W(CO)$_6$ adsorption on clean Ia-3 In$_2$O$_3$(111) (associative (non-dissociative) adsorption at 0.56 nm⁻²) was studied in r²SCAN+rVV10 (remark: the gap nearly closes, so it's sensitive to the cell and method; a bond of the surface opens), where its shortest bond length between an O atom of the adsorbate and an In atom of the surface equals 2.11 Å, its shortest bond length between an C atom of the adsorbate and an O atom of the surface equals 1.33 Å, its largest change in d(W–C) from the free to the adsorbed molecule equals 0.176 Å and its largest change in d(C–O) from the free to the adsorbed molecule equals 0.130 Å.